## MnFeO(PO4) (C2/c, monoclinic)
r2SCAN+U results
bulk modulus: 149 GPa

## CoPdP (Pnma)
r2SCAN results
bulk modulus: 202 GPa